DFT results

Crystal & Case & Functional & Remark & Ni-H bond distance [Å] & Shortest Ni-Si bond distance [Å] & Longest Ni–Si bond [Å] & Surface–adsorbate Ni–Al bond length [Å] \\
\hline
bare NiSi(010), in the setting Pnma, whose b is the shortest axis & surface Ni atom (bonded to H and 4 Si, and to Al of the adsorbate; 0.2 Å above the adsorbate-free surface's top heavy atom) beside intact adsorbed AlH3(NMe3), coverage 0.89 per nm² & r2SCAN+rVV10 & the thin slab distorts; the surface is metastable, as it has a lower form; at best metastable, as a reacted form is lower & 1.62 & 2.26 & 2.42 & 2.34 \\